Calculated properties

| Compound | Symmetry | System | Functional | Remark | Result |
|---|---|---|---|---|---|
| Hf2N4V | Pnma, No. 62 | - | r²SCAN | the magnetic order is undecided | magnetic moment per atom 0.13 μB per atom |
| BiNaSn2Te4 | P4/mmm, No. 123 | (0 0 1) surface | r2SCAN+rVV10 | - | surface energy 0.35 J m⁻² |